Computed values

| Formula | Case | Method | Gadolinium Bader net charge at a total defect charge of 0 [e] |
|---|---|---|---|
| GaN | Gd(Ga) center | r2SCAN | 1.88 |